Calculated properties

When the gas-phase reaction HN(CH3)2 + SiF(OSiH3)3 → HF + Si(OSiH3)3(N(CH3)2) (second reactant: a molecular model of a fluoride; surface modeled: silica) is calculated with transition-state theory with Eckart tunneling on ωB97M-V//ωB97X-D3(BJ) (remark: not checked against measurements), the log10 of the rate constant in cm³ molecule⁻¹ s⁻¹ (100 °C, high-pressure limit) is -24.3, the log10 of the rate constant in cm³ molecule⁻¹ s⁻¹ (200 °C, high-pressure limit) is -22.5, the log10 of the rate constant in cm³ molecule⁻¹ s⁻¹ (300 °C, high-pressure limit) is -21.3 and the log10 of the rate constant in cm³ molecule⁻¹ s⁻¹ (400 °C, high-pressure limit) is -20.4.

When the gas-phase reaction Si(CH3)3(OCH3) + SiH(OSiH3)3 → SiH(CH3)3 + Si(OCH3)(OSiH3)3 (second reactant: a molecular model of a hydride; surface modeled: silica) is calculated with transition-state theory with Eckart tunneling on r2SCAN-D4//ωB97X-D3(BJ) (remark: not checked against measurements), the log10 of the rate constant in cm³ molecule⁻¹ s⁻¹ (100 °C, high-pressure limit) is -31.1, the log10 of the rate constant in cm³ molecule⁻¹ s⁻¹ (200 °C, high-pressure limit) is -28.1, the log10 of the rate constant in cm³ molecule⁻¹ s⁻¹ (300 °C, high-pressure limit) is -26.1 and the log10 of the rate constant in cm³ molecule⁻¹ s⁻¹ (400 °C, high-pressure limit) is -24.6.

When the metathesis reaction TiF4 + BCl3 → TiClF3 + BCl2F in the gas phase is calculated with transition-state theory with Eckart tunneling on r2SCAN-D4//ωB97X-D3(BJ) (remark: not checked against measurements; part of the path wasn't followed, so the barrier may be higher), the log10 of the rate constant in cm³ molecule⁻¹ s⁻¹ (100 °C, high-pressure limit) is -16.0, the log10 of the rate constant in cm³ molecule⁻¹ s⁻¹ (200 °C, high-pressure limit) is -15.5, the log10 of the rate constant in cm³ molecule⁻¹ s⁻¹ (300 °C, high-pressure limit) is -15.1 and the log10 of the rate constant in cm³ molecule⁻¹ s⁻¹ (400 °C, high-pressure limit) is -14.8.

We ran transition-state theory with Eckart tunneling on PBE0-D3(BJ)//ωB97X-D3(BJ) on the gas-phase reaction of Rh(CH2CHCH2)3 with (CH3)2NNH2 to form Rh(CH3N(CH3)NH)(CH2CHCH2)2 by proton transfer and CH3CHCH2 elimination (remark: the same calculation in ωB97M-V missed its lab check on rates) and found that its log10 of the rate constant in cm³ molecule⁻¹ s⁻¹ (100 °C, high-pressure limit) is -24.7, its log10 of the rate constant in cm³ molecule⁻¹ s⁻¹ (200 °C, high-pressure limit) is -23.1, its log10 of the rate constant in cm³ molecule⁻¹ s⁻¹ (300 °C, high-pressure limit) is -21.9 and its log10 of the rate constant in cm³ molecule⁻¹ s⁻¹ (400 °C, high-pressure limit) is -21.1.